DFT results

| Compound | Space group | Theory | Remark | Mixing enthalpy with respect to Cmmm SnSiO4 and Cmmm SnGeO4 [meV per atom] |
|---|---|---|---|---|
| Sn2SiGeO8 | #71 | hybrid DFT (HSE06) | doubtful: it includes the strain energy of another functional's geometry | 3.315 |